{"compound": "Ta-Nb-W-Ru compound Ta2NbWRu2", "space_group": "#65", "method": "mBEEF", "density of states N(E) averaged over approximately EF ± 0.2 eV [states/eV per atom]": 0.662}